1. Mg3SiSe4Br2 [Pnma]: r²SCAN net magnetic moment 0.00 μB/atom
2. antiperovskite Sc3PbB: r²SCAN net magnetic moment 0.00 μB/atom
3. CdRe3N6 [R3]: GGA-PBE net magnetic moment 0.00 μB/atom
4. Y2Co3Si5 [C2/c, monoclinic]: r²SCAN (remark: the magnetic order is undecided) net magnetic moment 0.00 μB/atom